- amorphous HfO2 surface with an OH density of 6.7 nm⁻², reaction O-H* + Si3H8 → O-SiH(SiH3)2* + H2, supercell area of 1.19 nm²: ωB97M-V//r2SCAN+rVV10 (remark: not checked against measurements; one patch of a glass that a learned potential made) reaction energy from the separated reactants to the adsorbed products -1.34 eV, reaction energy including product desorption, relative to the separated reactants -1.21 eV, ΔE_des (gaseous product) 0.13 eV
- amorphous SiO2 with 4.1 OH per nm², (1,3-cyclohexadiene)(methylcyclopentadienyl)iridium adsorbed on a full inhibitor layer of (dimethylamino)trimethylsilane (bound by SiMe3(NMe2) + H* → SiC3H9* + C2H7N; 2.8 per nm²), less one molecule per cell,, 1.45 nm² cell: transition-state theory on optB88-vdW//r2SCAN+rVV10 (remark: not checked against measurements; one patch of a glass that a learned potential made; the slab has a lower form; with estimated vibrations) k_B T² d ln k_des/dT for molecular desorption at 250 °C 0.82 eV, log10 of the first-order rate constant for molecular desorption in s⁻¹ at 150 °C 8.5, log10 of the first-order rate constant for molecular desorption in s⁻¹ at 250 °C 10.3, log10 of the first-order rate constant for molecular desorption in s⁻¹ at 350 °C 11.6
- clean copper (111) surface, reaction [C4H7O2]* + HfCl4 → Cl* + [C4H7O2]HfCl3* at a full inhibitor layer of butanoic acid (bound by nPrCOOH → C4H7O2* + ½ H2; 6.1 per nm²), less one molecule per cell,, surface cell area 1.48 nm², p = 10 Pa: transition-state theory on optB88-vdW//r2SCAN+rVV10 (remark: not checked against measurements; from a constrained structure, not a true saddle; the top may be a constrained point on the way into the layer; with estimated vibrations) lg(r_net / s⁻¹) per site, competing pathways excluded, T = 150 °C -8.7, lg(r_net / s⁻¹) per site, competing pathways excluded, T = 250 °C -7.2, lg(r_net / s⁻¹) per site, competing pathways excluded, T = 350 °C -6.1
- clean tungsten (110) surface, tricarbonyl(cycloheptatriene)molybdenum adsorbed on a full inhibitor layer of butanal (bound by butanal → C4H7O* + ½ H2; 4.0 per nm²), surface cell area 1.48 nm², p = 10 Pa: transition-state theory on rev-vdW-DF2//r2SCAN+rVV10 (remark: not checked against measurements; with estimated vibrations) common logarithm of the fraction of sites occupied by the intact molecule at equilibrium at 250 °C, disregarding reactions -10.6
- clean TiN (100) facet, reaction [C6H6N]* + Ru(acac)2(CO)2 → [C6H6N]Ru(acac)2(CO)* + CO (Ru(acac)2(CO)2 = bis(acetylacetonato)dicarbonylruthenium) at a full inhibitor layer of aniline (bound by aniline → C6H6N* + ½ H2; 4.5 per nm²), less one molecule per cell,, surface cell area 1.78 nm², p = 10 Pa: transition-state theory on optB88-vdW//r2SCAN+rVV10 (remark: not checked against measurements; with estimated vibrations) E_a(from adsorbed state, 250 °C) in the Arrhenius rate law 2.52 eV, log10 of the forward rate constant from the adsorbed state (s⁻¹) at 250 °C -14.6, decadic logarithm of the reverse reaction rate constant, k in s⁻¹, at 250 °C 7.0, log10 of the reaction probability per impingement at T = 250 °C -24.3
- bare Mo(110), reaction Ru(EtCp)(dmpd) → C14H19Ru* + H* (by C-H scission; Ru(EtCp)(dmpd) = (2,4-dimethylpentadienyl)(ethylcyclopentadienyl)ruthenium), 1.12 nm² cell, gas at 10 Pa: transition-state theory on r2SCAN+rVV10 (remark: this method missed its lab check on sticking probabilities; a lower path may exist; crowded by its periodic images; the adsorbed molecule has a nearly broken bond) E_a(from adsorbed state, 250 °C) in the Arrhenius rate law 0.63 eV, base-10 logarithm of the Arrhenius A factor for reaction from the adsorbed precursor state in s⁻¹ at 250 °C 12.8, log10 of the forward rate constant from the adsorbed state (s⁻¹) at 250 °C 6.8
- hydroxylated rutile SnO2(110), with 4.7 terminal OH and 4.7 bridging OH per nm², reaction O-[C3H9Si]* + Hf(NMe2)4 → O-Hf(NMe2)3* + [C3H9Si]NMe2 (Hf(NMe2)4 = tetrakis(dimethylamido)hafnium) at a full inhibitor layer of (dimethylamino)trimethylsilane (bound by SiMe3(NMe2) + H* → SiC3H9* + C2H7N; 2.3 per nm²), less one molecule per cell,, 1.29 nm² cell: rev-vdW-DF2//r2SCAN+rVV10 (remark: not checked against measurements; from a constrained structure, not a true saddle; other bonds change too; sensitive to the slab's thickness) apparent barrier (transition state vs. separated reactants) 2.02 eV, energy barrier with respect to the adsorbed state 3.02 eV
- clean ruthenium (0001) surface, bis(cyclopentadienyl)dimethylhafnium adsorbed on a full inhibitor layer of aniline (bound by aniline → C6H6N* + ½ H2; 1.9 per nm²), supercell area of 1.57 nm²: transition-state theory on rev-vdW-DF2//r2SCAN+rVV10 (remark: not checked against measurements; with estimated vibrations) k_B T² d ln k_des/dT for molecular desorption at 250 °C 0.61 eV, log10 of the first-order rate constant for molecular desorption in s⁻¹ at 150 °C 10.5, log10 of the first-order rate constant for molecular desorption in s⁻¹ at 250 °C 11.9, log10 of the first-order rate constant for molecular desorption in s⁻¹ at 350 °C 12.8
- Si(100)-2×1 fully covered by H–Si–Si–NH2 dimers with the same orientation along the row, reaction N-H* + Ru(tmm)(CO)3 → N-Ru(CO)3(tmm·H)* (Ru(tmm)(CO)3 = tricarbonyl(trimethylenemethane)ruthenium), supercell area of 1.18 nm²: ωB97M-V//r2SCAN+rVV10 (remark: not checked against measurements) reaction energy from the separated reactants to the adsorbed products -0.07 eV
- (0001) surface of wurtzite CoO bearing 5.7 bridging OH groups per square nanometre, representing cobalt native oxide, reaction C6H11* + H2O → C6H12O + H* at a full inhibitor layer of 3-hexyne (bound by hexyne + H* → C6H11*; 2.8 per nm²), supercell area of 1.40 nm²: r2SCAN+rVV10 length of the new H-O bond in the product (shorter of two) 0.96 Å, length of the new H-O bond in the product (longer of two) 0.96 Å
- amorphous Si3N4, surface groups: 4.3 NH2/nm² + 4.3 NH/nm², HfCl4 adsorbed on a full inhibitor layer of (3-aminopropyl)triethoxysilane (bound by APTES → SiC9H22NO3* + H*; 1.7 per nm²), less one molecule per cell,, surface cell area 1.16 nm², p = 10 Pa: transition-state theory on optB88-vdW//r2SCAN+rVV10 (remark: not checked against measurements; one patch of a glass that a learned potential made; the slab has a lower form; with estimated vibrations) common logarithm of the fraction of sites occupied by the intact molecule at equilibrium at 250 °C, disregarding reactions 0.0